Calculated properties

Q: What does transition-state theory on r2SCAN+rVV10 give for the reaction Hf(NMe2)4 → C8H23HfN4* + H* (by C-H scission; Hf(NMe2)4 = tetrakis(dimethylamido)hafnium) at a full inhibitor layer of acetylacetone (enol) (bound by Hacac → C5H7O2* + ½ H2; 2.7 per nm²) on clean W(110) (A = 1.48 nm², P = 10 Pa) (remark: not checked against measurements; a product has no bond to the surface, and might desorb; an unconfirmed saddle; with estimated vibrations)?
A: The log k_b (base 10, backward reaction, s⁻¹) at 250 °C is 3.8.

Q: What does transition-state theory on rev-vdW-DF2//r2SCAN+rVV10 give for the reaction PC4H11O3* + PC4H10O3* → P2C8H19O5* + H2O* at a full inhibitor layer of butylphosphonic acid (bound by BuPO3H2 → PC4H10O3* + ½ H2; 5.7 per nm²) on clean Ru(0001) (slab cell with a surface area of 1.57 nm²) (remark: r2SCAN+rVV10 missed its lab check on layers' densities and losses; a lower path may exist; other bonds change too; the products may lie far above their lowest places)?
A: The log k_b (base 10, backward reaction, s⁻¹) at 250 °C is 8.5.